Computed values

With DD-r2SCAN, we obtain for silicon-site molybdenum in 3C-SiC (global-minimum configuration found for each charge state) (remark: not checked against measurements) a triply degenerate eigenvalue of the elastic dipole tensor (q = 0, > 0 for dilatation of the crystal) of 11.2 eV.